Simulation summary

Compound	Symmetry	System	Theory	Remark	Result	measured
Ga5AlP6	P3m1	-	DFT (PBE)	-	lowest optical phonon at the zone centre (negative if imaginary) 49.06 cm⁻¹; mean electronic relative permittivity 9.979	-
monoclinic LaZrC4	C2/m, No. 12	-	SevenNet-0 (machine-learned potential)	doubtful: it relaxed to a cell whose proportions differ from the given one's by over 8%	lowest optical phonon at the zone centre (negative if imaginary) 88.00 cm⁻¹	-
monoclinic ZrSnSe4	P2/m, No. 10	-	optB88-vdW	-	lowest optical phonon at the zone centre (negative if imaginary) 17.18 cm⁻¹	-
tetragonal Ga2AlP3	I-4m2, No. 119	+1.5% (001) biaxial strain	MACE-MPA-0 (machine-learned potential)	-	lowest optical phonon at the zone centre (negative if imaginary) 92.36 cm⁻¹	-
RePt9	P-6m2	-	PET-OMat-S (machine-learned potential)	-	lowest optical phonon at the zone centre (negative if imaginary) 15.73 cm⁻¹	-
trigonal InBNSb	P3m1, No. 156	+2.4% (0001) biaxial strain	r2SCAN meta-GGA	-	lowest optical phonon at the zone centre (negative if imaginary) 63.15 cm⁻¹	-
TaAs	I41md	-1% biaxial strain in the (001) plane	DFT (PBEsol)	-	lowest optical phonon at the zone centre (negative if imaginary) 124.7 cm⁻¹	-
hcp Ru	-	-2.4% (10-10) biaxial strain	PW91	-	lowest optical phonon at the zone centre (negative if imaginary) 202.7 cm⁻¹	-
tetragonal MgHfO3	I4/mcm, No. 140	-	DFT-LDA	-	lowest optical phonon at the zone centre (negative if imaginary) -280.5 cm⁻¹	-
trigonal Pb2SnZr3O9	P-3m1, No. 164	-	SevenNet-0 (machine-learned potential)	-	lowest optical phonon at the zone centre (negative if imaginary) -162.9 cm⁻¹	-
trigonal GaBP2	P3m1, No. 156	-	DFT (PBEsol)	-	lowest optical phonon at the zone centre (negative if imaginary) 115.4 cm⁻¹	-
trigonal RuCrN2	P3m1, No. 156	-	PET-OMat-S (machine-learned potential)	-	lowest optical phonon at the zone centre (negative if imaginary) 78.75 cm⁻¹	-
orthorhombic TiSi2O6	C222, No. 21	-1.6% [010] uniaxial strain	DFT (PBE)	-	lowest optical phonon at the zone centre (negative if imaginary) -53.50 cm⁻¹; mean electronic relative permittivity 2.756	-
rhombohedral ordered Ga0.6Al0.4P	R3m, No. 160	-	PET-OMat-S (machine-learned potential)	-	lowest optical phonon at the zone centre (negative if imaginary) 56.96 cm⁻¹	-
tetragonal Ta2O5	I4/mmm, No. 139	-	DFT (PBEsol)	-	lowest optical phonon at the zone centre (negative if imaginary) -177.0 cm⁻¹; mean electronic relative permittivity 4.199	Ta2O5 (phase not stated): electronic permittivity = 4.84 (from refractive index squared)
Sb2Se2Te	-	sheet, +3% biaxial strain in its plane	DFT (PBE)	-	lowest optical phonon at the zone centre (negative if imaginary) 39.13 cm⁻¹	-
tetragonal ordered Mo0.5W0.5O3	P4/mmm, No. 123	+0.5% (001) biaxial strain	PET-OMat-S (machine-learned potential)	-	lowest optical phonon at the zone centre (negative if imaginary) -258.0 cm⁻¹	-
MoS2	-	sheet, +2% uniaxial strain along a shortest lattice vector	DFT (PBE)	-	lowest optical phonon at the zone centre (negative if imaginary) 272.5 cm⁻¹	-
tetragonal ordered Sn0.5Ge0.5O2	I4_1md, No. 109	+3% equibiaxial strain in (001), other strain components zero	DFT (PBEsol)	-	lowest optical phonon at the zone centre (negative if imaginary) 67.21 cm⁻¹	-
orthorhombic ordered Ga0.125In0.875N	Pmm2, No. 25	-	SevenNet-0 (machine-learned potential)	-	lowest optical phonon at the zone centre (negative if imaginary) 75.93 cm⁻¹	-
cubic Sr2PbGeO6	Fm-3m, No. 225	-	SevenNet-l3i5 (machine-learned potential)	-	lowest optical phonon at the zone centre (negative if imaginary) -179.9 cm⁻¹	-
AlGa3Sb3As	Cm	-	MACE-MPA-0 (machine-learned potential)	-	lowest optical phonon at the zone centre (negative if imaginary) 48.10 cm⁻¹	-
tetragonal Hf3NbS8	P-4m2, No. 115	-	SevenNet-l3i5 (machine-learned potential)	-	lowest optical phonon at the zone centre (negative if imaginary) -42.14 cm⁻¹	-
La2CuTiS6	Fm-3m	-	MACE-MPA-0 (machine-learned potential)	-	lowest optical phonon at the zone centre (negative if imaginary) -155.3 cm⁻¹	-